compound  symmetry  method  result  lab value
V2Co  #140  HSE03  elastic constant C33 409.7 GPa; elastic constant C44 76.22 GPa; Poisson's ratio (Hill average) 0.386; longitudinal speed of sound in a polycrystal 6.526 km/s; transverse speed of sound in a polycrystal 2.813 km/s; elastic Debye temperature 411.0 K  -
Zr3AgZn2  #99  DFT-PBEsol  elastic constant C33 137.9 GPa; elastic constant C44 59.82 GPa; Drude plasma energy (mean over directions) 3.504 eV; Drude plasma energy (in the basal plane) 3.677 eV; Drude plasma energy (along c) 3.129 eV; resistivity times mean free path, ρλ (mean over directions) 17.67 10⁻¹⁶ Ω m²  -
ilmenite-type CaPbO3  R-3  DFT (LDA)  elastic constant C33 156.2 GPa; elastic constant C44 53.12 GPa; Poisson's ratio (Hill average) 0.313; longitudinal speed of sound in a polycrystal 5.207 km/s; transverse speed of sound in a polycrystal 2.719 km/s; elastic Debye temperature 377.8 K  -
Ti2RhPtAl2  #187  DFT-HSE06  elastic constant C33 256.3 GPa; elastic constant C44 10.09 GPa; Poisson's ratio (Hill average) 0.407; longitudinal speed of sound in a polycrystal 5.135 km/s; transverse speed of sound in a polycrystal 2.035 km/s; elastic Debye temperature 279.6 K  -
BSi2P  #122  DFT-PBEsol  elastic constant C33 219.3 GPa; elastic constant C44 115.9 GPa; Poisson's ratio (Hill average) 0.191; Vickers hardness (empirical estimate) 14.55 GPa; longitudinal speed of sound in a polycrystal 9.678 km/s; transverse speed of sound in a polycrystal 5.984 km/s  -
ScAlO3  #161  DFT-PBEsol  elastic constant C33 252.0 GPa; elastic constant C44 104.2 GPa; highest zone-centre vibration of the computed cell 699.9 cm⁻¹; Poisson's ratio (Hill average) 0.269; longitudinal speed of sound in a polycrystal 8.958 km/s; transverse speed of sound in a polycrystal 5.032 km/s  ScAlO3 (perovskite, Pnma): longitudinal speed of sound 10.08 km/s (isotropic aggregate), transverse speed of sound 5.72 km/s (isotropic aggregate value)
Hf3ZrSn2C2  #156  DFT-PBEsol  elastic constant C33 265.4 GPa; elastic constant C44 107.9 GPa; Poisson's ratio (Hill average) 0.232; longitudinal speed of sound in a polycrystal 5.043 km/s; transverse speed of sound in a polycrystal 2.981 km/s; elastic Debye temperature 381.5 K  -
Ni4InAl3  #123  DFT-PBEsol  elastic constant C33 216.1 GPa; elastic constant C44 93.86 GPa; Poisson's ratio (Hill average) 0.324; longitudinal speed of sound in a polycrystal 5.878 km/s; transverse speed of sound in a polycrystal 3.000 km/s; elastic Debye temperature 430.9 K  -
RbCaSbI6  #149  DFT-PBEsol  elastic constant C33 6.16 GPa; elastic constant C44 4.11 GPa; Poisson's ratio (Hill average) 0.335; longitudinal speed of sound in a polycrystal 1.763 km/s; transverse speed of sound in a polycrystal 0.879 km/s; elastic Debye temperature 81.43 K  -
CaRuCoAs2  I-4m2  DFT-PBEsol  elastic constant C33 43.99 GPa; elastic constant C44 39.82 GPa; Drude plasma energy (mean over directions) 3.853 eV; Drude plasma energy (in the basal plane) 3.437 eV; Drude plasma energy (along c) 4.574 eV; resistivity times mean free path, ρλ (mean over directions) 15.64 10⁻¹⁶ Ω m²  -
Na2Li2SSe  #99  DFT-PBEsol  elastic constant C33 61.25 GPa; elastic constant C44 22.66 GPa; Poisson's ratio (Hill average) 0.229; longitudinal speed of sound in a polycrystal 5.024 km/s; transverse speed of sound in a polycrystal 2.979 km/s; elastic Debye temperature 372.1 K  -
TlSiS3  #162  DFT (LDA)  elastic constant C33 39.23 GPa; elastic constant C44 7.25 GPa; Poisson's ratio (Hill average) 0.299  -
Ag4CaP2  #166  DFT-PBEsol  elastic constant C33 100.9 GPa; elastic constant C44 25.83 GPa; Poisson's ratio (Hill average) 0.362; longitudinal speed of sound in a polycrystal 4.053 km/s; transverse speed of sound in a polycrystal 1.885 km/s; elastic Debye temperature 241.0 K  -
NbWSe2Te2  #156  rVV10  elastic constant C33 53.76 GPa; elastic constant C44 7.62 GPa; Poisson's ratio (Hill average) 0.287  -
YSc2InN  #123  DFT-HSE06  elastic constant C33 222.6 GPa; elastic constant C44 77.10 GPa; Poisson's ratio (Hill average) 0.191; longitudinal speed of sound in a polycrystal 6.351 km/s; transverse speed of sound in a polycrystal 3.926 km/s; elastic Debye temperature 481.7 K  -
SrRuNiSi2  #119  DFT-PBEsol  elastic constant C33 103.7 GPa; elastic constant C44 84.67 GPa; Drude plasma energy (mean over directions) 3.942 eV; Drude plasma energy (in the basal plane) 3.649 eV; Drude plasma energy (along c) 4.471 eV; resistivity times mean free path, ρλ (mean over directions) 17.32 10⁻¹⁶ Ω m²  -